When cleavage through a sheet of Mn on Cu sites in the (111) plane of Cu (Fm-3m) (4.52 Mn per nm² or 1 per 4 primitive cells of the plane, neutral cell, cut between atomic planes 2.06 Å apart) is calculated with r2SCAN+rVV10 on r2SCAN geometries (remark: not checked against measurements), the change in the rigid work of separation per Mn atom (from the pure crystal's) is -0.14 eV, the peak traction (in rigid separation, estimated at r2SCAN's peak opening) is 23.3 GPa and the relative change in the peak traction (from the pure crystal's, estimated at r2SCAN's peak opening) is -3.0 %.